Calculated properties

| Compound | Space group | Case | Method | Remark | Result |
|---|---|---|---|---|---|
| near-interface hydrogen interstitial in a-HfO2/ML-WSe2 | - | 0.4 Å into monolayer WSe2 from interface 2, bonded to 1 O in charge state +1 and to 2 Hf in charge state -1 | HSE06+D3(BJ) | one site in one model; shallow levels aren't counted | stable charge state across the band gap of monolayer WSe2 1 e |
| OH-terminated α-cristobalite SiO2(101), 4.9 single SiOH/nm² | - | reaction O-Mn(EtCp)* + NH3 → O-Mn(NH2)* + EtCpH (co-reactant's ligand exchange; following O-H* + Mn(EtCp)2 → O-Mn(EtCp)* + EtCpH; the grafted Mn is bonded to one O and one OH of the surface), 1.63 nm² surface cell | r2SCAN+rVV10 | not checked against measurements | precursor-state adsorption energy before reaction (negative = bound) -0.95 eV; best-site reaction energy including product desorption, from separated reactants to separated products (best of the sites found) 0.65 eV |
| InGaZnO4 (amorphous, low density, 5.53 g/cm³) | - | Zn atom (bonded to 4 O; 3.95 Å from the defect) at interstitial H (charge +1; as a hydroxyl; nearest metals Ga at 2.3 Å, Zn at 2.3 Å, Zn at 2.7 Å, Ga at 2.8 Å and In at 3.0 Å) | r2SCAN | not checked against measurements; a learned potential made the glass; without the cell's charged background, about 0.2 eV higher per unit of positive charge; with the core hole its sign may differ | Zn 1s XPS binding energy shift (initial-state approximation) referenced to the mean of all Zn sites in the defect-free film -0.20 eV; initial-state Zn 1s core-level binding energy shift relative to the same atom in the defect-free structure -0.38 eV |
| Al2 Pt1 | #225 | vacancy-mediated migration of lanthanum, substitutional on the Al site, paired with V_Al | optB86b-vdW on r2SCAN geometries | the same calculation in r2SCAN missed its lab check; may not be converged with the cell's size | diffusion activation energy at constant vacancy concentration 0.07 eV |
| pristine W(110) | - | C atom (bonded to 2 H, C and Ru, and to W of the surface) of intact adsorbed RuCpEt(CO)2, at a coverage of 0.88/nm² | PBEsol ΔSCF on r2SCAN+rVV10 geometries | its lab check passed, but had no case like this | binding energy of the C 1s photoemission line (zero at the Fermi level, calibrated using one measured line) 284.18 eV |
| O vacancy with added NH near the interface of Al2SiO5 on GaN(0001) | - | 0.8 Å inside the a-Al2SiO5 layer, measured from interface 1 with the Ga-face (0001) of GaN | HSE06 | one site in one model; a lower structure may be missing; not checked against measurements | Eb (positive if bound) relative to an isolated NH radical at fixed charge +2 2.87 eV; Eb(NH) relative to the isolated NH radical, Eb > 0 if bound, EF = EV of GaN 2.87 eV; passivation energy relative to a free NH radical (positive for binding), mid-gap Fermi level in GaN 3.79 eV |
| elementary step CH3CH2I* → C2H5* + I* on CH2CHCH2-covered Ir(111) with 2.9 preadsorbed CH2CHCH2 per nm² | - | surface cell area 1.03 nm² | rev-vdW-DF2 | this method missed its lab check on clean surfaces' barriers; the program warned about an electronic state; the layer rearranges into a higher form than its reference, and a lower one may exist | activation energy from the adsorbed reactant 0.55 eV; Ea of the reverse step, with the products adsorbed apart as the reference 1.79 eV; change in apparent activation energy relative to the clean surface, both measured from the gas phase 0.68 eV |
| reaction Ti(CH3CH(CH2)CH3)CpCl2* → TiCpCl2* + CH3CH(CH2)CH3* on Al-terminated γ-TiAl(110) | - | - | harmonic transition-state theory on r2SCAN+rVV10//rev-vdW-DF2 | the same calculation in rev-vdW-DF2 missed its lab check on barriers; the energy of spin polarization is rev-vdW-DF2's; a lower path, on which other bonds change too, may exist; the slab's lower magnetic state isn't used | lg(k_rev/s⁻¹) at 300 °C, site-normalised, unit coverages -0.5 |
| aqueous oxidation of the Si-Sb bond of Si(OH)3-SbH2 (a cluster model of antimony-doped silicon) by HO2⁻ | - | multistep oxidation in 1 M etchant with 3 extra explicit solvent waters | ωB97M-V/SMD//B3LYP-D4 | this method missed its lab check; the change with temperature is unreliable | ΔG‡(80 °C, largest rise from reactants or any earlier minimum) 37.4 kJ/mol; log10 of the Eyring rate constant per bond (s⁻¹) at 80 °C and 1 M etchant 7.3 |
| the aqueous oxidation of the Si-H bond of SiH(SiH3)2-H (a cluster model of silicon) by HO2⁻ | - | 6 further explicit waters, etchant at 1 mol/L, multistep oxidation | ωB97M-V/C-PCM//B3LYP-D4 | this method missed its lab check | G(reactant complex) − G(separated reactants) at 25 °C 28.0 kJ/mol; activation free energy from the separated reactants to the first transition state (Si–O bond formation) at 25 °C 31.6 kJ/mol; Gibbs free energy of the intermediate (adduct) relative to the separated reactants at 25 °C 18.3 kJ/mol; relative free energy ΔG of transition state 2 (H–O formation with rupture of Si–H and O–O) at 25 °C with the separated reactants taken as zero 84.3 kJ/mol; ΔG(separated reactants → product complex) at 25 °C -410.0 kJ/mol |
| the reaction cyclo[CH2CH2CH2CH2CHCH]* → cyclo[CH2CH2CH2CHCHCH]* + H* on Al/Ru-terminated RuAl(110) | - | - | harmonic transition-state theory on rev-vdW-DF2 | this method missed its lab check on barriers | log10(kf/s⁻¹) at 200 °C 11.9; log10(kf/s⁻¹) at 300 °C 12.1; log10(kf/s⁻¹) at 400 °C 12.2; lg(k_rev/s⁻¹) at 300 °C, site-normalised, unit coverages 7.4; log10 of the reaction probability per gas-surface collision at 300 °C 0.0 |
| sapphire (Al2O3) | - | complex of a magnesium dopant on an aluminum site and a fluorine dopant on an oxygen site (MgAl–FO), charge +1, spin 1/2, about C1 symmetry, nucleus: Al with 6 O at 1.82 to 2.08 Å, 2.08 Å from the atom with the most spin | r2SCAN on HSE06 geometries | HSE06, which gave the structure, may spread the hole too far; the isotropic part lacks core polarization | ²⁷Al isotropic hyperfine coupling constant -8.42 MHz; b(²⁷Al) = (A∥ − A_iso)/2 0.59 MHz |
| isolated Mg adatom on F-passivated Si(111) with one F per top-layer Si atom | - | - | transition-state theory on HSE06//r2SCAN+rVV10 with r2SCAN+rVV10's prefactor | the same calculation in r2SCAN+rVV10 missed its lab check on barriers; the program warned about an electronic state; an idealized termination; only a scale, as the barrier is under 3 kT | rate constant k_hop(400 °C) per path, easiest direction 2.7e+11 s⁻¹ |
| [Y(C2H4O7P2)(H2O)4]⁻ anion in water | - | capped trigonal prismatic, singlet, ligand bound by 3 phosphoryl O, protonated at alcohol O; ligand, in any protonation state: 1-hydroxyethane-1,1-diphosphonate | ωB97M-V/SMD//B3LYP-D4 with no outer waters | - | Y charge in Knizia's intrinsic atomic orbital scheme 1.43 e; net IAO charge of the 1-hydroxyethane-1,1-diphosphonate ligand -3.04 e; IAO group charge averaged over the water ligands 0.15 e; IAO charge on the most positive H 0.437 e |
| Ga-site-doped GaSb (F-43m) with 5.5×10²⁰ Zn atoms per cm³ (3.12% of that sublattice) | - | periodic neutral dopants, pristine r2SCAN+rVV10 cell | r2SCAN | the same calculation in HSE06 missed its lab check | change in conductivity effective mass on including SOC (pristine host, rigid-band model, same hole density) 27 % |
| a-InGaO (In:Ga = 2:1) | - | O atom (neighbours In at 2.16 Å (which has 5 O), In at 2.18 Å (5 O), In at 2.24 Å (5 O), In at 2.44 Å (6 O); 2.33 Å from the defect) at an O vacancy holding one H (charge +1; as H on metal; the missing O was bonded to 2 In and 1 Ga; nearest metals Ga at 1.9 Å, In at 2.3 Å, In at 2.6 Å, In at 3.2 Å and In at 3.4 Å) | r2SCAN ΔSCF | not checked against measurements; a learned potential made the glass; without the cell's charged background, about 0.2 eV higher per unit of positive charge | O 1s BE shift vs. mean O BE of the defect-free film 0.39 eV |
| protonolysis reaction ZrClI3(g) + HI(g) → ZrI4(g) + HCl(g) | - | - | ωB97X-D3(BJ) | - | 298 K reaction entropy at 1 bar -18.6 J/(mol K); reaction zero-point energy change ΔE_ZPE 2.2 kJ/mol |
| Ta migration along the N-terminated Rh(111)/TiN(111) coincidence interface | - | periodic interface cell with 16:13 surface cells, 13.9° between the lattices, TiN strain -0.4% × -0.4% | r2SCAN | this method missed its lab check; an idealized interface | activation energy for diffusion along [-101] (including any defect formation energy) 2.74 eV; activation energy for diffusion along [1-21] (including any defect formation energy) 2.74 eV; change in diffusion activation energy from bulk to boundary (direction of lowest activation energy) -0.97 eV; minimum Qgb plus segregation energy, relative to lattice diffusion -1.93 eV |
| monoclinic ZrO2 | - | complex of a silicon dopant on a zirconium site and a calcium dopant on a zirconium site (SiZr–CaZr), net charge -2 e | r2SCAN | such values missed their lab check, which had only other elements | Zr 3d binding energy shift relative to defect-free bulk in the initial-state approximation (single atom 3.8 Å from the defect centre) -0.75 eV |
| amorphous-phase La2Hf2O7 | - | one H2O molecule, site of lowest insertion energy in one supercell, nearest atom of the unperturbed glass 2.39 Å from its center, tightest contact H–O 1.41 Å | r2SCAN+rVV10 | not checked against measurements; a learned potential made the glass; for the intact gas, which may also react with the glass; a lower site may be missing | E_sol (vs. free gas, < 0 if bound) -0.57 eV; vibrational zero-point contribution to the solution energy E_sol 0.09 eV |
| 4H-SiC | P63mc | Cl on C's site next to P on Si's site, in its lowest form at each charge | r2SCAN | not checked against measurements | relaxation volume at charge +2, Fermi level at the top of the valence band 10.9 Å^3; relaxation volume for q = +2, EF at the CBM 11.6 Å^3; dΔE_f/dε for (001) in-plane biaxial strain (positive in tension), q = +2, εF = 0 at the VBM -371 meV/%; lowest slope of formation energy vs. tensile strain among defect orientations, uniaxial stress along [100], charge +2, Fermi level at the valence band maximum -169 meV/%; maximum strain derivative of the defect formation energy over orientations, uniaxial tension along [100], charge state +2, Fermi level at the VBM -106 meV/% |
| In2O3 with an amorphous structure | - | O atom (bonded to 4 In; 3.30 Å from the defect) at interstitial H (charge -1; as H on metal; nearest metals In at 1.9 Å, In at 2.0 Å, In at 2.8 Å, In at 3.3 Å and In at 3.6 Å) | r2SCAN | not checked against measurements; a learned potential made the glass; usually not the lowest form at this charge; without the cell's charged background, about 0.2 eV higher per unit of positive charge; with the core hole its sign may differ | O 1s XPS binding energy shift (initial-state approximation) referenced to the mean of all O sites in the defect-free film -0.48 eV; initial-state O 1s core-level binding energy shift relative to the same atom in the defect-free structure 0.03 eV |
| bare Si0.5Ge0.5(100), with buckled dimers (p(2×2)) | - | F atom (bonded to Ge of the surface) of reacted NF3 (split into FN (on Ge and Si), F (on Si) and F (on Ge)), coverage 0.82 per nm² | HSE06 ΔSCF on r2SCAN+rVV10 geometries | one random arrangement of the alloy; other products may be lower | binding energy Eb of the fluorine 1s level with respect to the vacuum level of the surface without adsorbates (calibrated to one measured line) 689.14 eV |
| InGaZnO4 (R3m) with Ta on 6.25% of the Zn sites (7.7×10²⁰ cm⁻³) | - | crystal with Ga and Zn in separate layers, periodic array of neutral dopants, at the undoped r2SCAN lattice, site symmetry m, no spin-orbit coupling | LAK on r2SCAN geometries | the same calculation in HSE06 missed its lab check | calculated ΔEg (undoped host, same electron density, jellium background) 0.030 eV; upward shift of the absorption onset energy (pristine host, same electron density, uniform neutralising background) 1.748 eV; electron optical mass in the jellium-doped pure host at equal carrier density 0.597 m₀; bare plasma frequency ωp of the dopant-free host with equally many electrons in jellium 2.31 eV |
| a single Co adatom at an A step (with a square microfacet) of Ru(0001) | - | - | r2SCAN+rVV10 | the slab's magnetism may be an artefact | step attachment energy at the ascending step edge, relative to the terrace (negative if bound to the step) -1.003 eV |
| missing O atom near the interface of amorphous Al2O3 with amorphous SiO2 | - | 0.5 Å into the a-SiO2 from interface 1 | r2SCAN | one site in one model; one charge is only metastable; the defect moves or rebonds away from this site; the same calculation in HSE06 missed its lab check | 0/-1 CTL referenced to the VBM of amorphous Al2O3 5.49 eV; 0/-2 CTL referenced to the VBM of amorphous Al2O3 4.46 eV |
| interstitial Ag in OH-containing a-SiO2 at one OH group per six Si | - | charge +2 e, most stable site in each amorphous cell, cell-averaged | r2SCAN | this method missed its lab check; the glass is a bond-switching model; an electronic state is unsure | nearest-neighbour distance from Ag 2.17 Å |
| Li/Ti co-substituted wurtzite AlN with cation-site fractions of 8.33% Li and 16.7% Ti | - | σ = 0, Al36Ti8Li4N48 SQS (one configuration), lowest path found for P reversal of 48 f.u., no constraint on the path | r2SCAN | not checked against measurements | ΔEsw (switching barrier) 62.8 meV per formula unit |
| gaseous Hf(NMe2)2(OSiH3) | - | name: bis(dimethylamido)(siloxo)hafnium | ωB97M-V//ωB97X-D3(BJ) | not checked against measurements | AEA 0.39 eV |
| amorphous In-Ga-Zn-O (In:Ga:Zn = 1:1:4) | - | O atom (bonded to 1 In and 3 Zn; 2.84 Å from the defect) at an O vacancy with one H 4.2 Å away (charge -1; as H on metal; the missing O was bonded to 1 In and 3 Zn; the metals nearest to the vacant site are Ga at 1.5 Å, In at 1.8 Å, Zn at 2.5 Å, Zn at 2.6 Å and Zn at 3.3 Å) | r2SCAN | not checked against measurements; a learned potential made the glass; metals trap two of the electrons, and in HSE06 such forms are almost never as stable as charge +1; without the cell's charged background, about 0.2 eV higher per unit of positive charge; with the core hole its sign may differ | O 1s XPS binding energy shift (initial-state approximation) referenced to the mean of all O sites in the defect-free film -0.17 eV; initial-state O 1s core-level binding energy shift relative to the same atom in the defect-free structure -0.11 eV |
| bare Ge(100) p(2×2) surface with tilted dimers | - | Ga atom (in C4H10Ga; bonded to 2 C, and to 2 Ge of the surface) of reacted GaEt3 (split into C4H10Ga (on Ge) and C2H5 (on Ge)), at a coverage of 0.78/nm² | r2SCAN ΔSCF on r2SCAN+rVV10 geometries | its lab check passed, but had no case like this; its calibration, in a metal, may not carry over; other products may be lower | binding energy Eb of the gallium 2p3/2 level with respect to the vacuum level of the surface without adsorbates (calibrated to one measured line) 1120.96 eV |
| pristine Cu(111) | - | N atom (bonded to H, N and C, and to Cu of the surface) of intact adsorbed tBuNHNH2, at a coverage of 1.14/nm² | RPBE ΔSCF on r2SCAN+rVV10 geometries | its lab check passed, but had no case like this | binding energy of the N 1s photoemission line (zero at the Fermi level, calibrated using one measured line) 400.55 eV |